a-InGaZnO (In:Ga:Zn = 2:3:1), 13 O atoms (those within 4 Å of the defect) at an O vacancy holding one H (charge -1; as H on metal; the missing O was bonded to 1 In and 2 Ga; nearest metals Ga at 1.7 Å, In at 1.8 Å, Ga at 2.1 Å, Ga at 3.0 Å and Ga at 3.5 Å) by DFT (r2SCAN) (remark: not checked against measurements; a learned potential made the glass; the structure isn't a minimum in HSE06; metals trap two of the electrons, and in HSE06 such forms are almost never as stable as charge +1; includes a lasting rearrangement of the glass; without the cell's charged background, about 0.2 eV higher per unit of positive charge) -> average O 1s XPS binding-energy shift (initial-state approximation, referenced to the same atoms without the defect) 0.03 eV
interstitial H near the interface of nitrided SiO2 on Si(110), depth 9.4 Å in Si (interface 1), bonded to 2 Si in charge state +1 and to 1 Si in charge state -1 by HISS (remark: one site in one model; its depth differs with its charge; the same calculation in HSE06 missed its lab check) -> trap energy E_T − E_V for the +1/-1 transition, referenced to the Si valence band 1.08 eV
Ni2Al3 (P-3m1), Sc on Ni's site by optB86b-vdW on r²SCAN geometries (remark: not checked against measurements; may not be converged with the cell's size) -> solution energy of Sc relative to bulk Sc and bulk Ni 3.21 eV
Si–N bond cleavage in the silicon nitride cluster model Si(NHSiH3)(NH2)2-NH2 by two HF molecules in aqueous solution, with 3 extra water molecules treated explicitly, 1 mol L⁻¹ preassembled etchant, via an associative pathway by ωB97M-V/SMD//B3LYP-D4 (remark: this method missed its lab check; the change with temperature is unreliable; ωB97M-V's Si-N barriers are far below those from measured etch rates) -> largest free energy barrier at 80 °C measured from the reactants or any preceding on- or off-pathway minimum 43.4 kJ mol⁻¹, base-10 logarithm of the per-bond Eyring rate in s⁻¹ at 80 °C and a pre-associated etchant concentration of 1 mol L⁻¹ 6.5
bare monoclinic HfO2(-111), surface O atom (bonded to 2 Hf, and to Si of the adsorbate; level with the adsorbate-free surface's top heavy atom) beside intact adsorbed SiH4, coverage 0.76 per nm² by r²SCAN on r²SCAN+rVV10 geometries (remark: at best metastable, as a reacted form is lower) -> ground-state Bader charge of O -1.45 e, net Bader charge of the core-ionized oxygen atom, core-hole charge included -0.87 e
supported Bi_5 cluster on hydroxylated α-Al2O3(0001) at a bridging-OH density of 15.3 nm⁻², most stable configuration found, no reaction with the surface by DFT (PBEsol) (remark: the same calculation in r2SCAN+rVV10 missed its lab check; a cluster changed between flat and heaped in this method; the flat form isn't level) -> binding energy per atom relative to isolated adatoms (positive = bound) 1.89 eV, adatom detachment energy (one atom, final state an isolated adatom) 1.28 eV, energy released per atom on forming the adsorbed cluster from free gas-phase atoms (positive if exothermic) 2.34 eV, energy cost of dividing into two surface-bound clusters with 3 and 2 atoms 1.97 eV
tetragonal Ta4N5 (I4/m), scandium diffusing interstitially by DFT (r2SCAN) (remark: not checked against measurements; a lower path may be missing) -> E_m along [001] 5.05 eV, upper bound on the 3D migration barrier 5.27 eV, formation energy of the highest transition state for Sc migration, referenced to bulk Sc 3.40 eV
amorphous In-Zn oxide (In:Zn = 2:1), Zn atom (bonded to 5 O; 2.90 Å from the defect) at interstitial H (charge -1; as H on metal; nearest metals Zn at 1.8 Å, In at 1.9 Å, Zn at 2.3 Å, Zn at 2.9 Å and In at 3.5 Å) by DFT (r2SCAN) (remark: such values missed their lab check; a learned potential made the glass; usually not the lowest form at this charge) -> QCC C_Q for Zn-67 -22.3 MHz, quadrupole asymmetry parameter η 0.52